Calculated properties

[CCSD(T)//ωB97X-D3(BJ)] the gas-phase dissociative ionization e⁻ + CHF2CH2 → C2H3F + F⁺ + 2 e⁻, parent molecule: 2,2-difluoroethyl radical (remark: not checked against measurements): minimum energy thermochemically required for the reaction at 0 K = 19.55 eV
[PBE0-D3(BJ)//ωB97X-D3(BJ)] the gas-phase dissociative electron attachment e⁻ + TeOF4 → TeF4 + O⁻ (remark: not checked against measurements): minimum energy thermochemically required for the reaction at 0 K = 0.28 eV
[CCSD(T)//ωB97X-D3(BJ)] the gas-phase ion-pair formation e⁻ + SiHBr3 → SiBr3⁺ + H⁻ + e⁻ (remark: not checked against measurements): minimum energy thermochemically required for the reaction at 0 K = 10.62 eV
[ωB97M-V//ωB97X-D3(BJ)] Sc⁺ + S⁻ ion-pair channel in gas-phase electron–ScS collisions (remark: not checked against measurements; unsure, as CCSD(T) disagrees): minimum energy thermochemically required for the reaction at 0 K = 8.91 eV
[B2GP-PLYP-D3(BJ)//ωB97X-D3(BJ)] gas-phase dissociative ionization e⁻ + Al(NEtMe2) → Al⁺ + NEtMe2 + 2 e⁻ (remark: not checked against measurements): minimum energy thermochemically required for the reaction at 0 K = 6.55 eV
[B2GP-PLYP-D3(BJ)//ωB97X-D3(BJ)] the gas-phase dissociative electron attachment e⁻ + IrI(CO)2 → Ir(CO)2⁻ + I (remark: not checked against measurements): minimum energy thermochemically required for the reaction at 0 K = 0.58 eV
[CCSD(T)//ωB97X-D3(BJ)] dissociative electron attachment to gas-phase SbFBr2 yielding SbFBr⁻ + Br (remark: not checked against measurements; a ground state's spin is unsure): minimum energy thermochemically required for the reaction at 0 K = 1.13 eV
[B2GP-PLYP-D3(BJ)//ωB97X-D3(BJ)] gas-phase dissociative electron attachment e⁻ + SiCpMe2 → SiCpMe⁻ (rearranged) + CH3 (remark: not checked against measurements): minimum energy thermochemically required for the reaction at 0 K = 1.81 eV
[B2GP-PLYP-D3(BJ)//ωB97X-D3(BJ)] the gas-phase ion-pair formation e⁻ + SiH(OH)2 → Si(OH)2⁺ + H⁻ + e⁻ (remark: not checked against measurements): minimum energy thermochemically required for the reaction at 0 K = 10.19 eV
[r2SCAN-D4//ωB97X-D3(BJ)] the gas-phase dissociative electron attachment e⁻ + AlO(OH) → Al(OH) + O⁻ (remark: not checked against measurements): minimum energy thermochemically required for the reaction at 0 K = 3.04 eV
[ωB97M-V//ωB97X-D3(BJ)] OH⁻ formation via the gas-phase ion-pair process P(OH) + e → OH⁻ + P⁺ + e (remark: not checked against measurements): minimum energy thermochemically required for the reaction at 0 K = 12.37 eV
[B2GP-PLYP-D3(BJ)//ωB97X-D3(BJ)] dissociative electron attachment to gas-phase CuBr2 yielding Br⁻ and CuBr (remark: not checked against measurements; the double hybrid and the other functionals disagree): minimum energy thermochemically required for the reaction at 0 K = -1.93 eV